When the aqueous cleavage of the Si-O bond of Si(OSiH3)2(CH3)-OSiH3 (a cluster model of a low-k organosilicate) by water (helped by F⁻) (3 further explicit waters, etchant at 1 mol/L, associative path) is calculated with ωB97M-V/SMD//B3LYP-D4 (remark: this method missed its lab check), the in vacuo electronic energy contribution to the free energy of activation at 25 °C is -28.8 kJ mol⁻¹, the implicit solvation term in ΔG‡ (25 °C) is 63.3 kJ mol⁻¹, the zero-point component ΔE_ZPE of the Gibbs activation energy at 25 °C is 7.5 kJ mol⁻¹, the thermal enthalpy contribution to the Gibbs free energy of activation at 25 °C is -4.8 kJ mol⁻¹ and the entropic component of the activation free energy (−TΔS, 25 °C) is 66.2 kJ mol⁻¹.
We ran PBEsol + Boltzmann transport with a constant mean free path on NiAs-type ScTe [P63/mmc] (r2SCAN structure) (remark: the same calculation in r2SCAN missed its lab check; without dispersion, so weakly bound layers or chains may lie too far apart; so anisotropic that a polycrystal's value can lie far from the mean) and found that its ordinary RH at 295 K (H ∥ a, low-field limit, negative if electron-like) is -2.62 ×10⁻¹⁰ m³/C, its ordinary weak-field Hall coefficient at 295 K with the field along the c axis (negative for electron-like carriers) is 9.81 ×10⁻¹⁰ m³/C and its direction-averaged ordinary low-field Hall coefficient RH at 295 K (negative for electrons) is 1.52 ×10⁻¹⁰ m³/C.
When O diffusing outward at the Ir(111) surface (adsorbate density 5.2 O nm⁻² (3/cell), subsurface-to-surface path of the weakest-bound atom between its lowest-energy sites, initial depth up to 2.15 Å, remaining adsorbates on the surface) is calculated with BEEF-vdW on rescaled rev-vdW-DF2 geometries (remark: not checked against measurements), the overall ΔE‡ (no ZPE correction) is 0.24 eV.
When CFCOH* on Ru(0001) is calculated with r²SCAN+rVV10//rev-vdW-DF2 (remark: the same calculation in rev-vdW-DF2 missed its lab check), the binding energy to the surface (negative if bound) is -4.80 eV and the ΔE_form (ref. H2O(g), CH4(g), HF(g), H2(g)) is 2.96 eV.
We ran rev-vdW-DF2 on CHNH2* → NH2* + CH* on Al-terminated θ-CuAl2(001) (remark: not checked against measurements) and found that its energy of reaction with all species adsorbed separately is -0.83 eV.
When wurtzite AlN with Y on 8.33% of the cation sites, with the dopants filling whole columns along c (stress-free, Al44Y4N48 cell, lowest unconstrained path found for polarization reversal in 48 formula units) is calculated with HSE06 on r²SCAN+rVV10 geometries, the calculated energy gap (at the transition state) is 4.67 eV.
When Li on Zr's site in monoclinic ZrO2 [P21/c] (in its lowest form at each charge) is calculated with hybrid DFT (HSE06) (remark: a charge isn't stable at this strain; not checked against measurements), the ε(-1/-3) − E_VBM at +2% biaxial (001) strain is 1.611 eV.
We ran PBE0-D3(BJ) on gaseous P(NHtBu)3 and found that its electric dipole moment is 0.18 D, its HOMO level is -5.26 eV, its calculated E_gap (HOMO-LUMO) is 5.02 eV, its zero-point vibrational energy is 1095.1 kJ mol⁻¹, its standard entropy S° at 298 K is 608 J/(mol K) and its harmonic vibrational frequency of the most intense IR band is 1258 1/cm.
When the elementary step MoF4* + * → MoF3* + F* on tetragonal MoSi2(112) with Si termination is calculated with rev-vdW-DF2 (remark: this method puts whole depositions too far uphill), the energy of reaction with all species adsorbed separately is -1.14 eV.
We ran PBE0-D3(BJ) on the gas-phase reaction Nb(NEtMe)5 → Nb(NHMe)(NEtMe)4 + C2H4 and found that its transition-state imaginary wavenumber (magnitude) is 659 1/cm, its internuclear distance of the partially broken C-H bond in the activated complex is 1.775 angstrom, its internuclear distance of the partially broken N-C bond in the activated complex is 1.552 angstrom and its dTS(N-H), forming bond is 1.119 angstrom.
We ran HSE06-D3(BJ)//r²SCAN+rVV10 on the reaction [CH3O3S]* + MoCl5 → Cl* + [CH3O3S]MoCl4 at a full inhibitor layer of methanesulfonic acid (bound by MeSO3H + OH* → CH3SO3* + H2O; 3.4 per nm²) on a-SiO2 slab with 4.1 surface OH per nm² (1.45 nm² surface unit cell) (remark: not checked against measurements; a structure isn't fully relaxed; from a constrained structure, not a true saddle; one patch of a glass that a learned potential made; the slab has a lower form) and found that its ETS relative to the separated reactants is 0.41 eV and its reaction barrier from the adsorbed state is 1.22 eV.
When gaseous IrF (name: iridium monofluoride) is calculated with ωB97M-V//ωB97X-D3(BJ), the ΔE for cation relaxation from the neutral equilibrium structure is -0.05 eV and the ΔE for anion relaxation from the neutral equilibrium structure is -0.13 eV.
We ran RPBE on r²SCAN+rVV10 geometries on Sr single atom + V_S(top) + V_S(bottom), same column, in free-standing 1H-MoS2 monolayer (remark: not checked against measurements) and found that its through-plane migration barrier across the sheet from the landing site is 7.37 eV.
When OsCp2 adsorbed on hydroxylated α-Al2O3(0001), with 15.3 bridging OH per nm² (not dissociated, surface concentration 0.73E14 cm-2) is calculated with r²SCAN+rVV10, the net Bader charge of the adsorbate is 0.00 e and the vacuum level shift upon adsorption is 0.04 eV.
We ran r²SCAN+rVV10 on interstitial hydrogen near the interface between amorphous HfO2 and monolayer WS2 (0.4 Å into the monolayer WS2 from interface 2, bonded to 1 O at charge +1, bonded to 1 Hf at charge -1) (remark: one site in one model; one charge is only metastable; the same calculation in HSE06 missed its lab check) and found that its thermodynamic charge transition level ε(+1/0) relative to the valence band maximum of monolayer WS2 is 3.74 eV and its thermodynamic charge transition level ε(+1/-1) relative to the valence band maximum of monolayer WS2 is 2.18 eV.
We ran PBEsol on rescaled r²SCAN geometries on the Cl-S pair (Cl on Cu's site and S on Cu's site) in Cu [Fm-3m] (108-site supercell) (remark: not checked against measurements; the two sharing one site, which wasn't tried, may be lower; the interaction reaches far, so further shells and periodic images may matter; only an order of magnitude, with no vibrational entropy) and found that its base-10 logarithm of the mass-action constant for pair formation at 100 °C (dilute solution, concentrations per host atom) is 6.6 and its base-10 logarithm of the mass-action constant for pair formation at 400 °C (dilute solution, concentrations per host atom) is 4.2.
When the reaction MoO(NH3)Cl2* → MoO(HCl)(NH2)Cl* on Mo/N-terminated β-Mo2N(001) is calculated with RPBE//rev-vdW-DF2 (remark: only an estimate, as no saddle converged), the activation barrier relative to the adsorbed reactant is 1.98 eV.
We ran optB88-vdW//r²SCAN+rVV10 on the reaction [C4H10O3P]H* + HfCl4 → [C4H10O3P]HfCl3* + HCl at a full inhibitor layer of butylphosphonic acid (bound by BuPO3H2 → PC4H10O3* + ½ H2; 5.4 per nm²) on clean (110) surface of tungsten (1.48 nm² surface unit cell) (remark: not checked against measurements; from a constrained structure, not a true saddle) and found that its ETS relative to the separated reactants is 2.66 eV and its reaction barrier from the adsorbed state is 3.24 eV.
We ran ωB97M-V//ωB97X-D3(BJ) on gaseous RuO2Br2 (name: dibromodioxoruthenium) (remark: not checked against measurements) and found that its AIE is 10.12 eV and its adiabatic electron affinity (EA_a) is 3.60 eV.
We ran scalar-relativistic ωB97M-V on an isolated pair of neutral P and La atoms (lowest electronic state found, head-on collision, by centre-of-mass energy) (remark: not checked against measurements) and found that its r_min at 1000 eV is 0.573 angstrom and its r_min at 3000 eV is 0.3871 angstrom.
When D024 ZrPt3 [P63/mmc] (r2SCAN structure) is calculated with r²SCAN + spin-orbit coupling, the ⟨vF⟩ is 5.12 ×10⁵ m/s.
We ran r²SCAN+rVV10 on Sc-substituted wurtzite AlN (50% cation-site substitution) ((0001) growth plane, -1% biaxial strain, one quasi-random Al24Sc24N48 simulation cell, free of domain walls) and found that its clamped-ion piezoelectric constant e33 is -0.47 C/m², its internal-relaxation part of the piezoelectric stress coefficient e33 is 3.82 C/m² and its frozen-ion elastic constant C33 is 323 GPa.
When the reaction 2 N(surface) + 3 H2O(g) → 3 O(surface) + 2 NH3(g) on rearranged form of bare β-Si3N4(0001), after replacing 2 N by 3 O at 2.7 places per nm² (1.50 nm² cell) is calculated with r²SCAN+rVV10 (remark: not checked against measurements; a rebuilt layer, which a real surface needn't reach; its edge-sharing tetrahedra may be unusually reactive), the mean reaction energy between zero coverage and this coverage is -5.65 eV and the coverage-averaged reaction energy, 2.0 nm⁻² → this coverage is -5.24 eV.
We ran rev-vdW-DF2 on Zr single atom + V_S(top) + V_S(bottom), same column, in free-standing 1H-TaS2 monolayer (activated state for permeation through the membrane) and found that its atom-to-midplane distance of the sheet is 0.43 angstrom, its Zr Bader charge is 1.28 e, its Hirshfeld magnetic moment of Zr is 0.00 μB, its spin moment of the whole cell (N↑ − N↓) is 0 μB, its shortest Zr-S distance is 2.59 angstrom and its shortest Zr-Ta distance is 2.70 angstrom.